## Ca₂AuGe in #123
r2SCAN results
interband part of Im ε(ω) at a photon energy of 0.5 eV: 19
interband part of Im ε(ω) at a photon energy of 0.75 eV: 40
interband part of Im ε(ω) at a photon energy of 1 eV: 53
interband part of Im ε(ω) at a photon energy of 1.25 eV: 35
interband part of Im ε(ω) at a photon energy of 1.5 eV: 23
interband part of Im ε(ω) at a photon energy of 2 eV: 8.4

## VNiPt₂ in #59
r2SCAN results
interband part of Im ε(ω) at a photon energy of 3 eV: 20
interband part of Im ε(ω) at a photon energy of 5 eV: 8.1

## Ag₃In in #194
r2SCAN results
interband part of Im ε(ω) at a photon energy of 0.5 eV: 85
interband part of Im ε(ω) at a photon energy of 0.75 eV: 33
interband part of Im ε(ω) at a photon energy of 1 eV: 13
interband part of Im ε(ω) at a photon energy of 1.25 eV: 7.4
interband part of Im ε(ω) at a photon energy of 1.5 eV: 4.9
interband part of Im ε(ω) at a photon energy of 2 eV: 9.3

## Ag₆Zn₅ in #12
r2SCAN results
interband part of Im ε(ω) at a photon energy of 3 eV: 6.9
interband part of Im ε(ω) at a photon energy of 5 eV: 3.0

## CuAu₂Sn₄ in #12
r2SCAN results
interband part of Im ε(ω) at a photon energy of 3 eV: 9.5
interband part of Im ε(ω) at a photon energy of 5 eV: 4.1

## BaAu2BiAs in P21/m
r2SCAN+rVV10 results
interband part of Im ε(ω) at a photon energy of 3 eV: 13
interband part of Im ε(ω) at a photon energy of 5 eV: 7.4

## Pd₉Sn₂Sb in #123
r2SCAN results
interband part of Im ε(ω) at a photon energy of 0.5 eV: 32
interband part of Im ε(ω) at a photon energy of 0.75 eV: 24
interband part of Im ε(ω) at a photon energy of 1 eV: 36
interband part of Im ε(ω) at a photon energy of 1.25 eV: 57
interband part of Im ε(ω) at a photon energy of 1.5 eV: 50
interband part of Im ε(ω) at a photon energy of 2 eV: 33

## AgSn₂Te₄ in #166
r2SCAN+rVV10 results
interband part of Im ε(ω) at a photon energy of 3 eV: 20
interband part of Im ε(ω) at a photon energy of 5 eV: 5.1

## SnNbS₂ in #194
r2SCAN results
interband part of Im ε(ω) at a photon energy of 3 eV: 12
interband part of Im ε(ω) at a photon energy of 5 eV: 14

## Sc2PdO in C2/m
r2SCAN results
interband part of Im ε(ω) at a photon energy of 0.5 eV: 41
interband part of Im ε(ω) at a photon energy of 0.75 eV: 26
interband part of Im ε(ω) at a photon energy of 1 eV: 28
interband part of Im ε(ω) at a photon energy of 1.25 eV: 19
interband part of Im ε(ω) at a photon energy of 1.5 eV: 13
interband part of Im ε(ω) at a photon energy of 2 eV: 9.2

## SrAu4Ga in Cmcm
r2SCAN results
interband part of Im ε(ω) at a photon energy of 3 eV: 5.2
interband part of Im ε(ω) at a photon energy of 5 eV: 4.8

## LaNi₂RuB in #123
r2SCAN results
interband part of Im ε(ω) at a photon energy of 0.5 eV: 21
interband part of Im ε(ω) at a photon energy of 0.75 eV: 26
interband part of Im ε(ω) at a photon energy of 1 eV: 27
interband part of Im ε(ω) at a photon energy of 1.25 eV: 27
interband part of Im ε(ω) at a photon energy of 1.5 eV: 26
interband part of Im ε(ω) at a photon energy of 2 eV: 26

## Cs₂Lu₂Sb₂S in #139
r2SCAN+rVV10 results
interband part of Im ε(ω) at a photon energy of 0.5 eV: 1.1
interband part of Im ε(ω) at a photon energy of 0.75 eV: 2.6
interband part of Im ε(ω) at a photon energy of 1 eV: 2.8
interband part of Im ε(ω) at a photon energy of 1.25 eV: 2.8
interband part of Im ε(ω) at a photon energy of 1.5 eV: 3.5
interband part of Im ε(ω) at a photon energy of 2 eV: 6.1

## Mg₂AuGe in #123
r2SCAN results
interband part of Im ε(ω) at a photon energy of 0.5 eV: 37
interband part of Im ε(ω) at a photon energy of 0.75 eV: 16
interband part of Im ε(ω) at a photon energy of 1 eV: 18
interband part of Im ε(ω) at a photon energy of 1.25 eV: 30
interband part of Im ε(ω) at a photon energy of 1.5 eV: 23
interband part of Im ε(ω) at a photon energy of 2 eV: 7.9

## La₃Pd₁₂Sn in #123
r2SCAN results
interband part of Im ε(ω) at a photon energy of 0.5 eV: 43
interband part of Im ε(ω) at a photon energy of 0.75 eV: 24
interband part of Im ε(ω) at a photon energy of 1 eV: 15
interband part of Im ε(ω) at a photon energy of 1.25 eV: 14
interband part of Im ε(ω) at a photon energy of 1.5 eV: 19
interband part of Im ε(ω) at a photon energy of 2 eV: 19

## Ti₃PdZn₂ in #99
r2SCAN results
interband part of Im ε(ω) at a photon energy of 0.5 eV: 43
interband part of Im ε(ω) at a photon energy of 0.75 eV: 33
interband part of Im ε(ω) at a photon energy of 1 eV: 36
interband part of Im ε(ω) at a photon energy of 1.25 eV: 31
interband part of Im ε(ω) at a photon energy of 1.5 eV: 27
interband part of Im ε(ω) at a photon energy of 2 eV: 26